Computed values

transition-state theory on HSE06-D3(BJ)//r2SCAN+rVV10 gives the reaction O-H* + WCl5 → O-WCl4* + HCl on amorphous SiO2 surface with an OH density of 4.1 nm⁻² (A = 1.45 nm², P = 10 Pa) (remark: r2SCAN+rVV10 missed its lab check on sticking probabilities; a lower path may exist; one patch of a glass that a learned potential made; the saddle may be that of another motion; the slab has a lower form) a common logarithm of the net per-site reaction rate in s⁻¹ at 150 °C, competition from other reactions ignored of 4.1, a common logarithm of the net per-site reaction rate in s⁻¹ at 250 °C, competition from other reactions ignored of 4.0, a common logarithm of the net per-site reaction rate in s⁻¹ at 350 °C, competition from other reactions ignored of 3.7 and a common logarithm of the net per-site reaction rate in s⁻¹ at 450 °C, competition from other reactions ignored of 3.2.